Simulation summary

amorphous In-Ga oxide (In:Ga = 1:2), O atom (neighbours Ga at 1.85 Å (which has 4 O), In at 2.08 Å (5 O), In at 2.19 Å (6 O); 2.56 Å from the defect) at interstitial H (charge -1; as H on metal; nearest metals Ga at 1.5 Å, Ga at 2.8 Å, Ga at 3.0 Å, Ga at 3.3 Å and In at 3.4 Å); r2SCAN meta-GGA (remark: not checked against measurements; a learned potential made the glass; usually not the lowest form at this charge; without the cell's charged background, about 0.2 eV higher per unit of positive charge; with the core hole its sign may differ); O 1s BE shift (initial state only) vs. mean O BE of the defect-free film: -0.34 eV; O 1s binding energy shift in the initial-state approximation, relative to the same atom without the defect: -0.56 eV
a-GaZnO (Ga:Zn = 1:5), O atom (bonded to 4 Zn; 2.75 Å from the defect) at an O vacancy holding one H (charge -1; as H on metal; the missing O was bonded to 4 Zn; nearest metals Zn at 1.9 Å, Zn at 2.0 Å, Zn at 2.1 Å, Zn at 2.2 Å and Zn at 3.4 Å); r2SCAN meta-GGA (remark: not checked against measurements; a learned potential made the glass; it may ionize in a larger cell; metals trap two of the electrons, and in HSE06 such forms are almost never as stable as charge +1; without the cell's charged background, about 0.2 eV higher per unit of positive charge; with the core hole its sign may differ); O 1s BE shift (initial state only) vs. mean O BE of the defect-free film: -0.03 eV; O 1s binding energy shift in the initial-state approximation, relative to the same atom without the defect: -0.08 eV
amorphous indium gallium zinc oxide with an atomic ratio of In:Ga:Zn = 1:4:1, O atom (bonded to 1 In, 2 Ga and 1 Zn; 3.78 Å from the defect) at interstitial H (charge +1; as a hydroxyl; nearest metals Ga at 2.3 Å, Ga at 2.4 Å, Zn at 2.5 Å, Zn at 2.6 Å and Ga at 3.1 Å); r2SCAN meta-GGA (remark: not checked against measurements; a learned potential made the glass; without the cell's charged background, about 0.2 eV higher per unit of positive charge; with the core hole its sign may differ); O 1s BE shift (initial state only) vs. mean O BE of the defect-free film: 0.68 eV; O 1s binding energy shift in the initial-state approximation, relative to the same atom without the defect: 0.26 eV
amorphous indium gallium zinc oxide with an atomic ratio of In:Ga:Zn = 3:2:1, O atom (bonded to 2 Ga and 1 Zn; 2.56 Å from the defect) at interstitial H (charge -1; as H on metal; nearest metals Zn at 1.7 Å, Zn at 1.8 Å, Ga at 3.1 Å, Zn at 3.1 Å and Ga at 3.2 Å); r2SCAN meta-GGA (remark: not checked against measurements; a learned potential made the glass; usually not the lowest form at this charge; without the cell's charged background, about 0.2 eV higher per unit of positive charge; with the core hole its sign may differ); O 1s BE shift (initial state only) vs. mean O BE of the defect-free film: -0.27 eV; O 1s binding energy shift in the initial-state approximation, relative to the same atom without the defect: -0.36 eV